Computed values

According to r2SCAN+rVV10, an isolated W adatom at the A-type step (square microfacet) of Ag(111) (remark: this method missed its lab check on metal adatoms; one such structure, met by chance) has an adsorption energy from the free atom, once it has entered or rearranged the surface of -3.819 eV.
According to r2SCAN+rVV10, a single Ni adatom on Al(110) (remark: this method missed its lab check on metal adatoms; one such structure, met by chance) has an adsorption energy from the free atom, once it has entered or rearranged the surface of -5.507 eV.
According to rev-vdW-DF2, Nb/β-Mo$_2$N(001) (single adatom, clean surface) (remark: the same calculation in r2SCAN+rVV10 missed its lab check on metal adatoms; one such structure, met by chance) has an adsorption energy from the free atom, once it has entered or rearranged the surface of -6.461 eV.
According to r2SCAN+rVV10, a Zr adatom on Cu(110) (remark: this method missed its lab check on metal adatoms; one such structure, met by chance) has an adsorption energy from the free atom, once it has entered or rearranged the surface of -5.579 eV.
According to r2SCAN+rVV10, a single Mo adatom at an A step (with a square microfacet) of Zn(0001) (remark: this method missed its lab check on metal adatoms; probably depends on the cell's size; functionals disagree on its spin; one such structure, met by chance) has an adsorption energy from the free atom, once it has entered or rearranged the surface of -4.384 eV.
According to r2SCAN+rVV10, a Nb adatom on Pt(100) (remark: this method missed its lab check on metal adatoms; one such structure, met by chance) has an adsorption energy from the free atom, once it has entered or rearranged the surface of -9.017 eV.